Calculated properties

rev-vdW-DF2 run on reaction Co(iPr-dad)2(g) + 3/2 Al(CH3)2Cl(g) → CoAl(s) + 1/2 AlCl3(g) + 13/6 CH3CHCH2(g) + 5/2 C2H4(g) + 4 HCN(g) + 7/2 CH4(g), iPr-dad: 1,4-diisopropyl-1,4-diazabutadiene (remark: this method missed its lab check, putting depositions too far uphill) finished: reaction energy from total electronic energies = 5.91 eV, reaction Gibbs energy at 200 °C with all gaseous species at partial pressures of 1 bar = -2.31 eV, reaction Gibbs energy at 300 °C with all gaseous species at partial pressures of 1 bar = -3.85 eV, reaction Gibbs energy at 400 °C with all gaseous species at partial pressures of 1 bar = -5.37 eV
optB88-vdW//rev-vdW-DF2 run on reaction 1/2 [Cu(Me-amd)]2(g) → Cu(s) + 1/2 HMe-amd(g) + 1/2 CH3NC(CH3)NCH2(g), HMe-amd: N,N'-dimethylacetamidine, Me-amd: N,N'-dimethylacetamidinate (remark: this method missed its lab check, putting depositions too far uphill) finished: reaction energy from total electronic energies = 0.14 eV, reaction Gibbs energy at 200 °C with all gaseous species at partial pressures of 1 bar = -0.37 eV, reaction Gibbs energy at 300 °C with all gaseous species at partial pressures of 1 bar = -0.47 eV, reaction Gibbs energy at 400 °C with all gaseous species at partial pressures of 1 bar = -0.57 eV
r²SCAN+rVV10//rev-vdW-DF2 run on reaction ZrBr4(g) + 13/3 [Al(CH3)2Cl]2(g) → ZrAl3(s) + 13/3 Al(CH3)Cl2(g) + 4/3 AlBr3(g) + 13 CH3(g) (remark: this method missed its lab check, putting depositions too far uphill) finished: reaction energy from total electronic energies = 27.68 eV, reaction Gibbs energy at 200 °C with all gaseous species at partial pressures of 1 bar = 16.90 eV, reaction Gibbs energy at 300 °C with all gaseous species at partial pressures of 1 bar = 14.97 eV, reaction Gibbs energy at 400 °C with all gaseous species at partial pressures of 1 bar = 13.05 eV
optB88-vdW//rev-vdW-DF2 run on the reaction MoCp2Cl2(g) + 5/4 H2O(g) → Mo(s) + 7/4 CpH(g) + 5/4 CO(g) + 2 HCl(g) (remark: this method missed its lab check, putting depositions too far uphill) finished: reaction energy from total electronic energies = 3.13 eV, reaction Gibbs energy at 200 °C with all gaseous species at partial pressures of 1 bar = 0.65 eV, reaction Gibbs energy at 300 °C with all gaseous species at partial pressures of 1 bar = 0.21 eV, reaction Gibbs energy at 400 °C with all gaseous species at partial pressures of 1 bar = -0.22 eV
rev-vdW-DF2 run on the reaction Pt(CH3)2(cod)(g) + 10 N2H4(g) → Pt(s) + 10 HCN(g) + 9 H2(g) + 10 NH3(g), cod: 1,5-cyclooctadiene (remark: this method missed its lab check, putting depositions too far uphill) finished: reaction energy from total electronic energies = 3.23 eV, reaction Gibbs energy at 200 °C with all gaseous species at partial pressures of 1 bar = -12.24 eV, reaction Gibbs energy at 300 °C with all gaseous species at partial pressures of 1 bar = -14.84 eV, reaction Gibbs energy at 400 °C with all gaseous species at partial pressures of 1 bar = -17.46 eV
rev-vdW-DF2 run on reaction consuming 3 HfF4(g) and 6 N2H4(g) and releasing 2 N2(g), 4 NH3(g) and 12 HF(g) per Hf3N4(s) formed (remark: this method missed its lab check, putting depositions too far uphill) finished: reaction energy from total electronic energies = 2.53 eV, reaction Gibbs energy at 200 °C with all gaseous species at partial pressures of 1 bar = -3.56 eV, reaction Gibbs energy at 300 °C with all gaseous species at partial pressures of 1 bar = -4.66 eV, reaction Gibbs energy at 400 °C with all gaseous species at partial pressures of 1 bar = -5.77 eV
rev-vdW-DF2 run on reaction Ti(CH3)2Cp2(g) + SiH3CH3(g) → TiSi(s) + 16/7 CpH(g) + H2(g) + 11/7 CH4(g) (remark: this method missed its lab check, putting depositions too far uphill) finished: reaction energy from total electronic energies = 0.26 eV, reaction Gibbs energy at 200 °C with all gaseous species at partial pressures of 1 bar = -1.57 eV, reaction Gibbs energy at 300 °C with all gaseous species at partial pressures of 1 bar = -1.94 eV, reaction Gibbs energy at 400 °C with all gaseous species at partial pressures of 1 bar = -2.29 eV
r²SCAN+rVV10//rev-vdW-DF2 run on reaction TiCpCl3(g) + 7/4 N2H4(g) → TiN(s) + CpH(g) + 3/4 N2(g) + 3 HCl(g) + NH3(g) (remark: this method missed its lab check, putting depositions too far uphill) finished: reaction energy from total electronic energies = 0.02 eV, reaction Gibbs energy at 200 °C with all gaseous species at partial pressures of 1 bar = -2.35 eV, reaction Gibbs energy at 300 °C with all gaseous species at partial pressures of 1 bar = -2.75 eV, reaction Gibbs energy at 400 °C with all gaseous species at partial pressures of 1 bar = -3.14 eV
optB88-vdW//rev-vdW-DF2 run on reaction 5 TiCpCl3(g) + 7 SiH3CH3(g) → Ti5Si3(s) + 5 CpH(g) + 7/2 C2H4(g) + 4 SiH3Cl(g) + 11 HCl(g) (remark: this method missed its lab check, putting depositions too far uphill) finished: reaction energy from total electronic energies = 22.35 eV, reaction Gibbs energy at 200 °C with all gaseous species at partial pressures of 1 bar = 14.49 eV, reaction Gibbs energy at 300 °C with all gaseous species at partial pressures of 1 bar = 13.00 eV, reaction Gibbs energy at 400 °C with all gaseous species at partial pressures of 1 bar = 11.52 eV
optB88-vdW//rev-vdW-DF2 run on net reaction MoO2Cl2(g) + 5Si2Cl6(g) + 2H2(g) = MoSi2(s) + 8SiCl4(g) + 2H2O(g) (remark: this method missed its lab check, putting depositions too far uphill) finished: reaction energy from total electronic energies = -2.03 eV, reaction Gibbs energy at 200 °C with all gaseous species at partial pressures of 1 bar = -2.71 eV, reaction Gibbs energy at 300 °C with all gaseous species at partial pressures of 1 bar = -2.88 eV, reaction Gibbs energy at 400 °C with all gaseous species at partial pressures of 1 bar = -3.04 eV
r²SCAN+rVV10//rev-vdW-DF2 run on reaction Co(Me-amd)2(g) + 4 H2O2(g) → Co(s) + 4 CO2(g) + 4 HCN(g) + 11 H2(g), Me-amd: N,N'-dimethylacetamidinate (remark: this method missed its lab check, putting depositions too far uphill) finished: reaction energy from total electronic energies = -2.72 eV, reaction Gibbs energy at 200 °C with all gaseous species at partial pressures of 1 bar = -13.58 eV, reaction Gibbs energy at 300 °C with all gaseous species at partial pressures of 1 bar = -15.33 eV, reaction Gibbs energy at 400 °C with all gaseous species at partial pressures of 1 bar = -17.10 eV
optB88-vdW//rev-vdW-DF2 run on the reaction 2 Ni(EtCp)2(g) + 54 Al(CH3)2Cl(g) → Ni2Al3(s) + 24 AlH(CH3)2(g) + 27 Al(CH3)Cl2(g) + 18 C2H2(g) + 25 CH3(g) (remark: this method missed its lab check, putting depositions too far uphill) finished: reaction energy from total electronic energies = 101.16 eV, reaction Gibbs energy at 200 °C with all gaseous species at partial pressures of 1 bar = 68.64 eV, reaction Gibbs energy at 300 °C with all gaseous species at partial pressures of 1 bar = 63.24 eV, reaction Gibbs energy at 400 °C with all gaseous species at partial pressures of 1 bar = 57.78 eV
r²SCAN+rVV10//rev-vdW-DF2 run on TiSi2(s) formation via TiBr4(g) + 4 SiH3CH3(g) → TiSi2(s) + 2 SiBr2(g) + 4 H2(g) + 4 CH4(g) (remark: this method missed its lab check, putting depositions too far uphill) finished: reaction energy from total electronic energies = 2.21 eV, reaction Gibbs energy at 200 °C with all gaseous species at partial pressures of 1 bar = -0.49 eV, reaction Gibbs energy at 300 °C with all gaseous species at partial pressures of 1 bar = -1.04 eV, reaction Gibbs energy at 400 °C with all gaseous species at partial pressures of 1 bar = -1.59 eV
RPBE//rev-vdW-DF2 run on reaction Rh(hfac)(CO)2(g) + 10/3 O3(g) + 5/2 H2(g) → Rh(s) + 7 CO2(g) + 6 HF(g), hfac: hexafluoroacetylacetonate (remark: this method missed its lab check, putting depositions too far uphill) finished: reaction energy from total electronic energies = -29.95 eV, reaction Gibbs energy at 200 °C with all gaseous species at partial pressures of 1 bar = -33.85 eV, reaction Gibbs energy at 300 °C with all gaseous species at partial pressures of 1 bar = -34.74 eV, reaction Gibbs energy at 400 °C with all gaseous species at partial pressures of 1 bar = -35.61 eV
RPBE//rev-vdW-DF2 run on reaction Ir(MeCp)(chd)(g) + 12 H2O(g) → Ir(s) + C6H6(g) + 6 CO2(g) + 33/2 H2(g), chd: 1,3-cyclohexadiene (remark: this method missed its lab check, putting depositions too far uphill) finished: reaction energy from total electronic energies = 4.09 eV, reaction Gibbs energy at 200 °C with all gaseous species at partial pressures of 1 bar = -4.34 eV, reaction Gibbs energy at 300 °C with all gaseous species at partial pressures of 1 bar = -5.49 eV, reaction Gibbs energy at 400 °C with all gaseous species at partial pressures of 1 bar = -6.68 eV
rev-vdW-DF2 run on reaction Ru(Me-amd)2(CO)2(g) + AlH(CH3)2(g) → RuAl(s) + 3 C2H4(g) + 4 HCN(g) + 2 CO(g) + 9/2 H2(g), Me-amd: N,N'-dimethylacetamidinate (remark: this method missed its lab check, putting depositions too far uphill) finished: reaction energy from total electronic energies = 9.21 eV, reaction Gibbs energy at 200 °C with all gaseous species at partial pressures of 1 bar = 0.36 eV, reaction Gibbs energy at 300 °C with all gaseous species at partial pressures of 1 bar = -1.20 eV, reaction Gibbs energy at 400 °C with all gaseous species at partial pressures of 1 bar = -2.75 eV
optB88-vdW//rev-vdW-DF2 run on HfSi2(s) formation via HfF4(g) + 8 SiH3Cl(g) → HfSi2(s) + 4 SiCl2(g) + 2 SiF2(g) + 12 H2(g) (remark: this method missed its lab check, putting depositions too far uphill) finished: reaction energy from total electronic energies = 7.80 eV, reaction Gibbs energy at 200 °C with all gaseous species at partial pressures of 1 bar = 2.00 eV, reaction Gibbs energy at 300 °C with all gaseous species at partial pressures of 1 bar = 0.93 eV, reaction Gibbs energy at 400 °C with all gaseous species at partial pressures of 1 bar = -0.16 eV
rev-vdW-DF2 run on the reaction Ru(acac)3(g) + 7/3 BH3(g) → Ru(s) + 7/3 BH2OC(CH3)(CHC(CH3)(O))(g) + 4/3 C2H4(g) + 2/3 CO2(g) + 5/6 H2(g), acac: acetylacetonate (remark: this method missed its lab check, putting depositions too far uphill) finished: reaction energy from total electronic energies = -4.31 eV, reaction Gibbs energy at 200 °C with all gaseous species at partial pressures of 1 bar = -5.58 eV, reaction Gibbs energy at 300 °C with all gaseous species at partial pressures of 1 bar = -5.84 eV, reaction Gibbs energy at 400 °C with all gaseous species at partial pressures of 1 bar = -6.10 eV
rev-vdW-DF2 run on reaction 2 Ni(iPr-amd)2(g) + SiCl4(g) + 8 H2(g) → Ni2Si(s) + 4 CH3CH(CH3)NCHCH3(g) + 4 CH3CHCH2(g) + 4 HCl(g) + 4 NH3(g), iPr-amd: N,N'-diisopropylacetamidinate (remark: this method missed its lab check, putting depositions too far uphill) finished: reaction energy from total electronic energies = 0.76 eV, reaction Gibbs energy at 200 °C with all gaseous species at partial pressures of 1 bar = -4.22 eV, reaction Gibbs energy at 300 °C with all gaseous species at partial pressures of 1 bar = -5.36 eV, reaction Gibbs energy at 400 °C with all gaseous species at partial pressures of 1 bar = -6.45 eV
optB88-vdW//rev-vdW-DF2 run on TaN(s) formation via TaBr5(g) + 5 N2H4(g) → TaN(s) + 2 N2(g) + 5 HBr(g) + 5 NH3(g) (remark: this method missed its lab check, putting depositions too far uphill) finished: reaction energy from total electronic energies = -3.94 eV, reaction Gibbs energy at 200 °C with all gaseous species at partial pressures of 1 bar = -8.73 eV, reaction Gibbs energy at 300 °C with all gaseous species at partial pressures of 1 bar = -9.53 eV, reaction Gibbs energy at 400 °C with all gaseous species at partial pressures of 1 bar = -10.33 eV
rev-vdW-DF2 run on reaction 2 W(s) + NH3(g) → W2N(s) + 3/2 H2(g) (remark: not checked against measurements) finished: reaction energy from total electronic energies = 0.04 eV, reaction Gibbs energy at 200 °C with all gaseous species at partial pressures of 1 bar = -0.40 eV, reaction Gibbs energy at 300 °C with all gaseous species at partial pressures of 1 bar = -0.43 eV, reaction Gibbs energy at 400 °C with all gaseous species at partial pressures of 1 bar = -0.46 eV
r²SCAN+rVV10//rev-vdW-DF2 run on reaction Sc(Me-amd)3(g) + SiH2Cl2(g) → ScSi(s) + 3 CH3NC(CH3)NCH2(g) + 3/2 H2(g) + 2 HCl(g), Me-amd: N,N'-dimethylacetamidinate (remark: this method missed its lab check, putting depositions too far uphill) finished: reaction energy from total electronic energies = 8.88 eV, reaction Gibbs energy at 200 °C with all gaseous species at partial pressures of 1 bar = 5.31 eV, reaction Gibbs energy at 300 °C with all gaseous species at partial pressures of 1 bar = 4.68 eV, reaction Gibbs energy at 400 °C with all gaseous species at partial pressures of 1 bar = 4.04 eV
optB88-vdW//rev-vdW-DF2 run on reaction Ni(CO)4(g) → Ni(s) + 2 C(s) + 2 CO2(g) (remark: this method missed its lab check, putting depositions too far uphill) finished: reaction energy from total electronic energies = -2.10 eV, reaction Gibbs energy at 200 °C with all gaseous species at partial pressures of 1 bar = -2.24 eV, reaction Gibbs energy at 300 °C with all gaseous species at partial pressures of 1 bar = -2.28 eV, reaction Gibbs energy at 400 °C with all gaseous species at partial pressures of 1 bar = -2.31 eV
rev-vdW-DF2 run on the reaction NiCp(NO)(g) + 11 O3(g) → Ni(s) + 5 CO2(g) + 3/2 H2(g) + NO(g) + 11 O2(g) + H2O(g) (remark: this method missed its lab check, putting depositions too far uphill) finished: reaction energy from total electronic energies = -36.18 eV, reaction Gibbs energy at 200 °C with all gaseous species at partial pressures of 1 bar = -41.28 eV, reaction Gibbs energy at 300 °C with all gaseous species at partial pressures of 1 bar = -42.33 eV, reaction Gibbs energy at 400 °C with all gaseous species at partial pressures of 1 bar = -43.36 eV
optB88-vdW//rev-vdW-DF2 run on reaction 5 MoOCl4(g) + 26 SiH2I2(g) → Mo5Si3(s) + 5 SiCl4(g) + 13 SiI4(g) + 5 SiO(g) + 26 H2(g) (remark: this method missed its lab check, putting depositions too far uphill) finished: reaction energy from total electronic energies = -7.46 eV, reaction Gibbs energy at 200 °C with all gaseous species at partial pressures of 1 bar = -15.75 eV, reaction Gibbs energy at 300 °C with all gaseous species at partial pressures of 1 bar = -17.27 eV, reaction Gibbs energy at 400 °C with all gaseous species at partial pressures of 1 bar = -18.83 eV
r²SCAN+rVV10//rev-vdW-DF2 run on the reaction W((CH3)3CN)2(N(CH3)2)2(g) → W(s) + 2 CH3C(CH2)CH3(g) + 2 C2H2(g) + 5 H2(g) + 2 N2(g) (remark: this method missed its lab check, putting depositions too far uphill) finished: reaction energy from total electronic energies = 9.60 eV, reaction Gibbs energy at 200 °C with all gaseous species at partial pressures of 1 bar = 1.34 eV, reaction Gibbs energy at 300 °C with all gaseous species at partial pressures of 1 bar = -0.07 eV, reaction Gibbs energy at 400 °C with all gaseous species at partial pressures of 1 bar = -1.49 eV
rev-vdW-DF2 run on the reaction CoH(PF3)4(g) + Si2Cl6(g) + 5/2 H2(g) → CoSi2(s) + 4 PF3(g) + 6 HCl(g) (remark: this method missed its lab check, putting depositions too far uphill) finished: reaction energy from total electronic energies = 5.04 eV, reaction Gibbs energy at 200 °C with all gaseous species at partial pressures of 1 bar = 0.69 eV, reaction Gibbs energy at 300 °C with all gaseous species at partial pressures of 1 bar = -0.15 eV, reaction Gibbs energy at 400 °C with all gaseous species at partial pressures of 1 bar = -0.98 eV
RPBE//rev-vdW-DF2 run on reaction Zr(N(CH3)2)4(g) + 2 SiH3N(CH3)2(g) → ZrSi2(s) + 6 CH3NCH2(g) + 6 H2(g) (remark: this method missed its lab check, putting depositions too far uphill) finished: reaction energy from total electronic energies = 6.13 eV, reaction Gibbs energy at 200 °C with all gaseous species at partial pressures of 1 bar = -0.56 eV, reaction Gibbs energy at 300 °C with all gaseous species at partial pressures of 1 bar = -1.72 eV, reaction Gibbs energy at 400 °C with all gaseous species at partial pressures of 1 bar = -2.89 eV
rev-vdW-DF2 run on reaction 2 Co(s) + SiH4(g) → Co2Si(s) + 2 H2(g) (remark: not checked against measurements) finished: reaction energy from total electronic energies = -1.54 eV, reaction Gibbs energy at 200 °C with all gaseous species at partial pressures of 1 bar = -2.03 eV, reaction Gibbs energy at 300 °C with all gaseous species at partial pressures of 1 bar = -2.12 eV, reaction Gibbs energy at 400 °C with all gaseous species at partial pressures of 1 bar = -2.22 eV
RPBE//rev-vdW-DF2 run on reaction Cu(P(CH3)3)(acac)(g) + 7 AlH(CH3)2(g) → CuAl2(s) + Al(acac)(CH3)2(g) + 4 Al(CH3)3(g) + P(CH3)3(g) + 7/2 H2(g), acac: acetylacetonate (remark: this method missed its lab check, putting depositions too far uphill) finished: reaction energy from total electronic energies = -5.36 eV, reaction Gibbs energy at 200 °C with all gaseous species at partial pressures of 1 bar = -5.28 eV, reaction Gibbs energy at 300 °C with all gaseous species at partial pressures of 1 bar = -5.29 eV, reaction Gibbs energy at 400 °C with all gaseous species at partial pressures of 1 bar = -5.30 eV
optB88-vdW//rev-vdW-DF2 run on the reaction 3/2 Mo2N(s) + MoOCl4(g) → 2 MoCl2(s) + 1/2 MoO2(s) + 3/2 MoN(s) (remark: this method missed its lab check, putting depositions too far uphill) finished: reaction energy from total electronic energies = -3.27 eV, reaction Gibbs energy at 200 °C with all gaseous species at partial pressures of 1 bar = -1.99 eV, reaction Gibbs energy at 300 °C with all gaseous species at partial pressures of 1 bar = -1.74 eV, reaction Gibbs energy at 400 °C with all gaseous species at partial pressures of 1 bar = -1.49 eV
RPBE//rev-vdW-DF2 run on reaction Ni(dmap)2(g) + 3 SiH2Cl2(g) → NiSi(s) + Hdmap(g) + CH3N(CH3)CH2C(CH3)O(g) + 2 SiHCl3(g) + 2 H2(g), Hdmap: 1-dimethylamino-2-propanol, dmap: 1-dimethylamino-2-propoxide (remark: this method missed its lab check, putting depositions too far uphill) finished: reaction energy from total electronic energies = -1.52 eV, reaction Gibbs energy at 200 °C with all gaseous species at partial pressures of 1 bar = -3.19 eV, reaction Gibbs energy at 300 °C with all gaseous species at partial pressures of 1 bar = -3.50 eV, reaction Gibbs energy at 400 °C with all gaseous species at partial pressures of 1 bar = -3.82 eV